[r2SCAN] Mn₂AgBS₄ in Pmn2₁: magnetization M = 0.00 μ_B/atom